DFT results

TiPt2Al, (110) film, about 8 Å thick, with Ga for the outermost Al
functional: HSE
remark: doubtful
work function φ: 4.45 eV

NiYO<sub>3</sub> (space group Pnma)
functional: LDA
net magnetic moment μ: 0.11 μ_B/atom

(11-20) Sn<sub>4</sub>Pt<sub>2</sub>Ir surface (space group R-3m), d<sub>slab</sub> = 10.6 Å
functional: HSE
remark: doubtful: it includes the strain energy of another functional's geometry
specific surface energy: 1.12 J/m2

(110) AlNiPdTi surface (space group F-43m), d<sub>slab</sub> = 8.5 Å
functional: GGA-PBEsol
work function φ: 4.30 eV

Al<sub>2</sub>ZrSr<sub>3</sub>O<sub>9</sub> (space group P-3m1), tin-on-aluminum substitution, 1/4 substitution
functional: r2SCAN+SOC
substitution energy: 2.07 eV

MnTe<sub>2</sub> (space group P-3m1), 2D sheet, 1L nanosheet
functional: HSE
remark: doubtful: it includes the strain energy of another functional's geometry
E<sub>form</sub>: -0.29 eV atom⁻¹

NpAs2 (space group P4/nmm), (100) surface, 9.8 Å film
functional: PBEsol+SOC
specific surface energy: 1.45 J/m2

AlTi<sub>2</sub>C (space group R3m)
functional: r2SCAN+D3(BJ)-ATM
N(E) within ~0.2 eV of E<sub>F</sub>: 0.338 states/eV per atom
mean Fermi speed: 4.332 10⁵ m/s